When one He atom in ZrSiO₄ with an amorphous structure (most stable location in one simulation box, center-to-nearest-atom distance in undisturbed glass: 2.56 Å, shortest contact: He···O 2.63 Å) is calculated with r2SCAN+rVV10 (remark: not checked against measurements; a learned potential made the glass), the E(host + dissolved gas) − E(host) − E(free gas) is 0.00 eV and the ZPE correction to the solution energy is 0.03 eV.
We ran r2SCAN+rVV10 on RuCpEt(CO)2 adsorbed on bare Co(0001) (not dissociated, surface concentration 0.68E14 cm-2) (remark: the program warned about an electronic state) and found that its shortest Ru-Co bond length between adsorbate and surface is 2.79 Å, its shortest C-Co bond length between adsorbate and surface is 1.84 Å, its shortest O-Co bond length between adsorbate and surface is 2.08 Å, its largest Ru-C bond length change upon adsorption is 0.132 Å, its largest C-O bond length change upon adsorption is 0.098 Å and its largest-magnitude change in C-C bond length on adsorption (signed) is 0.014 Å.
When HCl adsorbed on zinc-blende ZnS(110), with one H2S for each top Zn, a third of them split into SH and H (coverage 0.82 per nm², intact) is calculated with r2SCAN+rVV10 (remark: the surface is metastable, as it has a lower form; at best metastable, as a reacted form is lower in r2SCAN+rVV10), the adsorption-induced deformation energy of the surface is 0.12 eV, the deformation energy of the adsorbate is 0.12 eV, the E_int between the deformed adsorbate and surface is -0.70 eV, the adsorption energy contribution from nonlocal vdW correlation is -0.12 eV, the ΔZPE_ads is 0.03 eV and the highest adsorbate harmonic frequency is 1797 cm-1.
When Cr in an interstitial position in ordered InAs₀.₂₅P₀.₇₅ (space group P4̄3m, no. 215) (chemically ordered alloy) is calculated with DD-RSH-CAM (remark: a lower state may be missing; a charge may not be stable; a further charge may be stable; this method missed its lab check), the highest thermodynamically stable charge state is 2 e.
When an In atom (bonded to 5 O; 2.56 Å from the defect) at an O vacancy holding one H (charge +1; as H on metal; the missing O was bonded to 2 In, 1 Ga and 1 Zn; nearest metals Ga at 1.7 Å, In at 2.1 Å, In at 2.6 Å, Zn at 2.6 Å and Ga at 3.7 Å) in non-crystalline In–Ga–Zn oxide with [In]:[Ga]:[Zn] = 1:3:2 is calculated with LAK on r2SCAN geometries (remark: such values missed their lab check, which had only other elements; a learned potential made the glass), the ¹¹⁵In NMR quadrupolar coupling parameter C_Q is 427 MHz.
We ran harmonic transition-state theory on r2SCAN+rVV10//rev-vdW-DF2 on CCHCHCCCH₂CC(a) → CCHCHCCCHCC(a) + H(a) on the Ir(211) facet (remark: the same calculation in rev-vdW-DF2 missed its lab check on barriers) and found that its log10 of the forward rate constant in s⁻¹ at 200 °C is 3.3, its log10 of the forward rate constant in s⁻¹ at 300 °C is 5.0, its log10 of the forward rate constant in s⁻¹ at 400 °C is 6.3 and its log₁₀(k_−1/s⁻¹), reverse step, per site with θ = 1 for each reacting adsorbate, T = 300 °C is 3.1.
When a Si dangling bond (backed by three Si, a centre of the Pb family) near the interface of interface between Si₄O₅N₂ and Si(001) (0.9 Å into the Si from interface 1, total charge +1, reaction: among the atoms of Si-H + H in a bond of the channel, a step that breaks Si-H and Si-H and forms Si-Si and H-H) is calculated with HISS (remark: one path at one site in one model; the H2 is bound to the site; the end differs between HSE06 and r2SCAN; the same calculation in HSE06 missed its lab check), the energy change of the reaction (products minus reactants) is 0.94 eV.
When an O atom (bonded to 1 In, 1 Ga and 1 Zn; 3.20 Å from the defect) at an O vacancy holding one H (charge +1; as H on metal; the missing O was bonded to 1 Ga and 3 Zn; nearest metals Ga at 1.7 Å, Zn at 2.0 Å, Zn at 2.3 Å, Zn at 2.6 Å and Ga at 3.8 Å) in a-InGaZnO₄ at a low density of 4.75 g/cm³ is calculated with r2SCAN meta-GGA (remark: such values missed their lab check; a learned potential made the glass), the C_Q (e²qQ/h) of ¹⁷O is 4.27 MHz and the asymmetry ηQ of the quadrupole coupling tensor is 0.47.
When O₃(a) → O₂(a) + O(a) on the Ni(111) facet is calculated with harmonic transition-state theory on r2SCAN+rVV10//rev-vdW-DF2 (remark: the same calculation in rev-vdW-DF2 missed its lab check on barriers; it probably has a faster way to split; no saddle, as the path falls straight to the products), the log₁₀(k_−1/s⁻¹), reverse step, per site with θ = 1 for each reacting adsorbate, T = 300 °C is -15.0 and the log10 of the reactive sticking coefficient at 300 °C is 0.0.
When heavily doped Si (Fd-3m) with In substituting for 1.56% of the host atoms (7.7×10²⁰ cm⁻³) (periodic charge-neutral doping, pristine r2SCAN lattice constants, SOC not included) is calculated with LAK on r2SCAN geometries (remark: not checked against measurements), the hole–dopant coupling strength (RMS matrix element × cell volume, Δk = 0.58 Å⁻¹, 0.29 eV from the VBM) is 140 eV Å³.
When a single gas-phase pair of neutral Be and Cu atoms (lowest-energy electronic solution found, vs. two non-interacting atoms) is calculated with scalar-relativistic LDA (remark: not checked against measurements), the pair potential V(r) at r = 0.8 Å is 46.42 eV, the pair potential V(r) at r = 0.9 Å is 27.75 eV, the pair potential V(r) at r = 1 Å is 16.87 eV, the pair potential V(r) at r = 1.1 Å is 10.23 eV, the pair potential V(r) at r = 1.2 Å is 5.935 eV and the pair potential V(r) at r = 1.3 Å is 3.047 eV.
We ran PBE0-D3(BJ)/SMD//B3LYP-D4 on the wet-etch step in which HF in water breaks the In-N bond of the InN cluster model InCl₂(H₂O)-NH₂ (3 additional explicit water molecules, 1 M etchant, pathway in which the metal first binds the incoming group) (remark: this method missed its lab check; the metal has fewer neighbors than in many solids, so may react far more easily than its film; the metal may hold too few waters; ωB97M-V's barriers on metals are below measured ones) and found that its effective activation Gibbs energy at 25 °C (maximum rise above the lowest preceding minimum, reactants included) is 57.2 kJ/mol and its log10(k_Eyring/s⁻¹) per bond at 25 °C with 1 mol/L etchant is 2.8.